compound  space group  theory  reflectivity at 450 nm [%]  reflectivity at 550 nm [%]  reflectivity at 633 nm [%]  reflectivity at 650 nm [%]
La2Ir2Te  P6_3/mmc, #194  r2SCAN+rVV10  50  46  48  47
Sr2CaPd4As3  P-4m2, #115  r2SCAN meta-GGA  39  37  44  44
YNi4Zn  Cmmm, #65  r2SCAN meta-GGA  57  63  63  63
Hf6CoSb2  P-62m, #189  r2SCAN meta-GGA  48  50  52  54
Mg2Rh3Si  Cmmm, #65  r2SCAN meta-GGA  49  52  54  54
W3Mo13  Amm2  r2SCAN meta-GGA  60  58  59  59
AgAuP4  Cmmm  r2SCAN meta-GGA  34  41  46  46
Co2TaAl  P4/mmm, #123  r2SCAN meta-GGA  48  48  45  44
Ta5Nb4Mo  P4/mmm, #123  r2SCAN meta-GGA  50  47  52  54
La3Cu4Ag2  C2/m  r2SCAN meta-GGA  44  55  73  76
Y4NiGe8  Pmm2, #25  r2SCAN meta-GGA  48  49  51  51
LaRhGeO  P4/nmm, #129  r2SCAN meta-GGA  39  50  46  46
Ba4SrGa5Sn  P-6m2  r2SCAN meta-GGA  49  51  52  51
Ce2RhIr  P2_1/m, #11  r2SCAN meta-GGA  57  57  56  55
Ba2LaS3  P-3m1  r2SCAN+rVV10  11  5  10  11
Ti2AlB2  Cmmm  r2SCAN meta-GGA  49  45  48  48
BaMg3Ga2  Immm, #71  r2SCAN meta-GGA  65  64  60  60
Zr3Pd2In  P4/mmm  r2SCAN meta-GGA  38  50  57  57
BaCaAu2In  I-4m2, #119  r2SCAN meta-GGA  51  53  62  61
Ca3Co4P4  I-43m, #217  r2SCAN meta-GGA  48  47  47  47
DyPdGa2  Cmcm, #63  r2SCAN meta-GGA  48  52  53  54
CaWB4  Pbam  r2SCAN meta-GGA  45  45  45  45
Y3Mg3Cu2Ga  P-62m, #189  r2SCAN meta-GGA  60  62  60  60
Y2Ru2Al  C2/c, #15  r2SCAN meta-GGA  55  54  55  56